Calculated properties

Compound	Space group	System	measured	Method	Remark	Result
γ-gallium(II) selenide	-	ε_biax = -1.2% in the (0001) plane	unstrained GaSe (phase not stated): electron mass 0.3 m_e (along c, direct-gap conduction band minimum)	r2SCAN meta-GGA	doubtful	electron effective mass m* 0.33 m_e
CaF2-type platinum dialuminide	-	-	-	PET-OMat-S (machine-learned potential)	without LO-TO splitting	highest optical phonon frequency at Γ 269 cm-1
ε-dititanium nitride	-	ε_biax = -0.8% in the (001) plane	unstrained Ti2N (P42/mnm): density 4.913 g/cm³ (X-ray density); unstrained Ti2N (rutile, P42/mnm): a = 4.945, c = 3.034 Å	r2SCAN meta-GGA	-	a-axis lattice constant 4.903 angstrom; lattice parameter c 3.040 angstrom; density 4.987 g/cc; mean nearest-neighbor separation 2.056 angstrom; minimum first-shell distance around Ti 2.056 angstrom; maximum first-shell bond length around titanium 2.074 angstrom
triclinic MnCo7O12	No. 2	-	-	PBE+U	-	a-axis lattice constant 6.151 angstrom; cell length b 6.154 angstrom; lattice parameter c 6.157 angstrom
MoSeTe	-	nanosheet, isotropic in-plane strain of +0.75%	-	AM05	doubtful	E_vac − E_CBM 4.77 eV
PtCu2	P-3m1	-	-	AM05	-	calculated bandgap energy 0.00 eV
rhombohedral Y2Ni3PCl	No. 160	-	-	MACE-MPA-0 (machine-learned potential)	doubtful: it relaxed to a cell whose proportions differ from the given one's by over 8%	bulk modulus B_0 74 GPa
monoclinic SnGeSi8C10	No. 6	strained +3.6% in shear between [001] and [010]	-	GLLB-SC	-	electron effective mass m* 0.34 m_e
cubic sodium phosphide	No. 225	lattice fixed to that of Na3As	-	HSE03	-	calculated direct gap E_g,dir 0.861 eV
monoclinic ordered Ge0.5Si0.5O2	No. 4	-	-	PET-OMat-S (machine-learned potential)	-	min. optical phonon freq. at Γ (imag. as negative) 56.52 cm-1
monoclinic AuCuSn2	No. 12	-	-	DFT (PBE)	-	electronic density of states near the Fermi level (within about 0.4 eV) 0.370 states/eV per atom
cubic KLaTi2O6	No. 225	-	-	DFT (PBE)	-	electron effective mass m* 0.59 m_e